{"formula": "HfGe (hafnium germanide)", "sg": "Fm-3m", "case": "neutral Ge vacancy (V(Ge)), 32-atom host supercell", "xc": "r²SCAN", "density of electronic states g(E) within roughly 0.4 eV on either side of the Fermi level [states/eV per atom]": 0.276}